First-principles data

* TaPtAl2 in Pmc21, (010) surface, 5.7 Å film: r2SCAN theoretical bandgap energy 0.0 eV
* tungstenite (WS₂) in P6₃/mmc: HSE06@PBE theoretical bandgap energy 1.5 eV; vs lab value: band gap 1.4 eV (bulk, indirect)